According to r²SCAN+rVV10, the etch step (*O)3SiF + HF(g) + H2O(g) → (*O)2SiF2 + *OH + H2O(g) (HF breaking the Si-O back bond, with H2O as the proton's relay) on α-cristobalite SiO2(101) with 4.9 single Si-OH groups per nm² (1.63 nm² slab cell) has a silicon-fluorine distance in the transition-state geometry, for the bond that forms of 1.70 Å, a O-H distance at the transition state (a bond that the reaction forms, shorter of two) of 0.99 Å, a O-H distance at the transition state (a bond that the reaction forms, longer of two) of 1.22 Å, a F-H separation at the saddle point (bond broken in the reaction) of 1.61 Å, an O-H separation at the saddle point (bond broken in the reaction) of 1.20 Å and a Si-O separation at the saddle point (bond broken in the reaction) of 1.74 Å.

At the r²SCAN+rVV10 level, the etch step (*Si)3Si• + CF4(g) → (*Si)3SiF + CF3(g) (the dangling bond taking F from CF4) on (111) surface of silicon with every outermost atom terminated by a single hydrogen atom (A_cell = 1.15 nm²) shows a Si-F distance at the transition state (a bond that the reaction forms) of 2.04 Å, a scissile F–C bond length in the transition structure of 1.70 Å and a lower limit for the imaginary reaction-coordinate frequency of the activated complex of 680 cm^-1.

At the r²SCAN+rVV10 level, the etch step (*Ge)2(*GeH)Si(OH) + HF(g) → (*Ge)2(*GeH)SiF + H2O(g) (HF replacing OH) on (OH + H)/Si0.5Ge0.5(100) (one Si–OH and one Ge–H per dimer, alternate sides of the row) (fourfold-coordinated Si, initially 1.66 Å from O and 2.39/2.39/2.46 Å from its Ge neighbors, 1.66 Å bond dissociates, 1.22 nm² simulation cell) (remark: one random arrangement of the alloy) shows a Si-F distance at the transition state (a bond that the reaction forms) of 2.09 Å, a O-H distance at the transition state (a bond that the reaction forms) of 1.05 Å, a scissile F–H bond length in the transition structure of 1.38 Å, a scissile Si–O bond length in the transition structure of 1.86 Å and a lower limit for the imaginary reaction-coordinate frequency of the activated complex of 379 cm^-1.

According to r²SCAN+rVV10, the etch step (*NH)2(*O)Si(OH) + HF(g) → (*NH)2SiF(OH) + *OH (HF breaking the Si-O back bond, with a neighbouring group of the surface as the proton's relay) on NH2/OH/NH-terminated a-Si2N2O (1.7, 3.4 and 3.4 groups/nm², respectively) (site: Si, initial bonds: O 1.62 Å, O 1.66 Å, N 1.70 Å, N 1.73 Å, bond broken: 1.66 Å, cell area: 1.18 nm²) (remark: one patch of a glass that a learned potential made; one site of one small amorphous model; the saddle covers only a later part of the step; the surface is metastable, as it has a lower form) has a Si-F distance at the transition state (a bond that the reaction forms) of 1.74 Å, a N-H distance at the transition state (a bond that the reaction forms) of 1.02 Å, a O-H distance at the transition state (a bond that the reaction forms) of 1.30 Å, a scissile F–H bond length in the transition structure of 2.35 Å, a scissile N–H bond length in the transition structure of 1.49 Å and a scissile Si–O bond length in the transition structure of 1.87 Å.

At the r²SCAN+rVV10 level, the etch step (*N)2(*NH)Si(NH2) + FNO(g) → (*N)2(*NH)SiF + NH2(NO)(g) (FNO replacing NH2) on β-Si3N4(0001) with 6.0 NH2 and 6.0 NH per nm² (1.50 nm² cell) shows a silicon-fluorine distance in the transition-state geometry, for the bond that forms of 1.98 Å, a N-N distance at the transition state (a bond that the reaction forms) of 1.69 Å, a F-N separation at the saddle point (bond broken in the reaction) of 2.16 Å, a Si-N separation at the saddle point (bond broken in the reaction) of 1.87 Å and a lower bound on the barrier's imaginary frequency along the reaction coordinate at the transition state of 88 cm^-1.

At the r²SCAN+rVV10 level, the etch step (*Ge)SiI3 + HF(g) + H2O(g) → *GeH + H2O(g) + SiI3F(g) (HF breaking the last Si-Ge back bond, with H2O as the proton's relay) on (111) surface of germanium with every outermost atom terminated by a single hydrogen atom (A_cell = 1.25 nm²) (remark: the saddle covers only part of the step) shows a Si-F distance at the transition state (a bond that the reaction forms) of 1.63 Å, a O-H distance at the transition state (a bond that the reaction forms) of 1.02 Å, a Ge-H distance at the transition state (a bond that the reaction forms) of 2.26 Å, a scissile F–H bond length in the transition structure of 2.60 Å, a scissile O–H bond length in the transition structure of 1.03 Å and a scissile Si–Ge bond length in the transition structure of 3.21 Å.